We ran ωB97M-V//ωB97X-D3(BJ) on the pre-reactive complex for the protonolysis reaction Sc(OH)2Cl + H2O → Sc(OH)3 + HCl in the gas phase (calculated as a singlet) (remark: not checked against measurements) and found that its enthalpy at 298 K with respect to the infinitely separated reactants is -98.8 kJ/mol.
When the reaction Sc* + 3 F* + iPrOH(g) → Sc vacancy + ScF2(OiPr)(g) + HF(g) at a top Sc atom (originally bonded to 5 F) on fivefold site of ScF3(100) (1.62 nm² supercell) is calculated with ωB97M-V//r²SCAN+rVV10 (remark: r2SCAN+rVV10 missed its lab check on which materials etch; includes a rearrangement of the surface; the vacancy's form may be peculiar to r2SCAN+rVV10), the ΔE_rxn per atom removed (overall reaction) is 5.93 eV.
We ran HSE06 on r²SCAN geometries on an O atom (bonded to 3 Ga; 2.70 Å from the defect) at an O vacancy with one H 2.6 Å away (charge -1; as H on metal; the missing O was bonded to 3 Ga; the metals nearest to the vacant site are Ga at 1.4 Å, Ga at 1.6 Å, Ga at 2.2 Å, Ga at 3.4 Å and Zn at 3.4 Å) in amorphous Ga-Zn oxide (Ga:Zn = 2:1) (remark: such values missed their lab check; a learned potential made the glass; metals trap two of the electrons) and found that its C_Q(¹⁷O) is 5.14 MHz.
We ran transition-state theory on r²SCAN+rVV10 with RPBE's prefactor on a single Hf atom adsorbed on Ni(100) (remark: this method missed its lab check on barriers; the prefactor is assumed, and may be tenfold off) and found that its exchange rate per path with a surface atom at 25 °C is 1.1e-06 s⁻¹, its exchange rate per path with a surface atom at 100 °C is 0.0050 s⁻¹, its exchange rate per path with a surface atom at 250 °C is 74 s⁻¹ and its exchange rate per path with a surface atom at 400 °C is 15000 s⁻¹.
When the band of the Mo-O stretch of O bonded to Ge and Mo (one mode per cell) at the reacting site before the step MoO2Cl* → MoO2* + Cl* (earlier: MoO2Cl2 dissociates at its bond to Cl) on bare buckled-dimer Ge(100)-p(2×2) surface (1.3 nm² surface cell) is calculated with r²SCAN+rVV10 (remark: not checked against measurements), the infrared intensity per cell for polarization perpendicular to the surface is 0.0 km/mol.
We ran rev-vdW-DF2 on SiHI2/TaSi2(10-12) (Si-terminated, Si precoverage 11.8 nm⁻²) (supercell area of 1.53 nm²) and found that its nearest-neighbor distance from adsorbate Si to surface Si is 2.33 Å, its longest I–Si bond in the adsorbed species is 2.48 Å and its length of the Si–H bond in the adsorbed state is 1.49 Å.
We ran LAK on r²SCAN geometries on an O atom (of a hydroxyl; neighbours Ga at 1.88 Å (which has 5 O), Ga at 1.88 Å (4 O); H at 0.971 Å; 0.97 Å from the defect) at interstitial H (charge +1; as a hydroxyl; nearest metals Ga at 2.4 Å, Ga at 2.5 Å, Ga at 2.7 Å, Ga at 2.7 Å and In at 3.5 Å) in amorphous indium gallium oxide with an atomic In:Ga ratio of 1:5 (remark: such values missed their lab check; a learned potential made the glass; includes a lasting rearrangement of the glass) and found that its C_Q(¹⁷O) is 7.00 MHz and its quadrupolar asymmetry is 0.83.
When interstitially incorporated Bi in amorphous Ta4N5 (initially placed in the largest voids and relaxed, averaged over sites) is calculated with r²SCAN (remark: this method missed its lab check; a learned potential made the glass; single hops understate the barrier to diffusion), the smallest single-jump activation barrier is 3.27 eV.
We ran rev-vdW-DF2 on the reaction Ru(EtCp)(dmpd)* → Ru(CH3C(CH2)CHC(CH2)CH2)(EtCp)* + H* on Ru(10-15) precovered with 11.8 H per nm² (1.69 nm² cell, dmpd: 2,4-dimethylpentadienyl) and found that its length of the breaking C-H bond in the transition state is 1.57 Å, its ν‡ (magnitude of the imaginary frequency, fixed slab) is 741 cm^-1, its q_ads(TS), net Bader charge is -0.09 e and its ZPE correction to E_a,fwd is -0.17 eV.
We ran binary-encounter-Bethe (BEB) theory on G0W0 levels//ωB97X-D3(BJ) on gaseous MoO2I (name: iododioxomolybdenum) (remark: not checked against measurements) and found that its maximum total electron ionization cross section σ_max is 12.5 Å² and its E(σ_max) for electron-impact ionization is 73 eV.
When a Ge vacancy near the HfO2/Ge(001) interface (on the Ge side, 3.2 Å from interface 1 (HfO2 on the top (001) face of Ge), site with 4 Ge nearest neighbors) is calculated with r²SCAN (remark: one site in one model; includes a wider rearrangement of the stack; an unsure charge correction; the same calculation in HSE06 missed its lab check), the effective Hubbard correlation energy U of the defect at charge +3 is 0.15 eV, the effective Hubbard correlation energy U of the defect at charge +2 is 0.55 eV and the effective Hubbard correlation energy U of the defect at charge +1 is 0.11 eV.
When the reaction Cu(P(CH3)3)(Cp)* + O* → Cu(P(CH3)3)* + cyclo[CH(O)CHCHCHCH]* on Cu(111) is calculated with rev-vdW-DF2 (remark: this method puts whole depositions too far uphill), the reaction energy with each species adsorbed separately is 0.36 eV.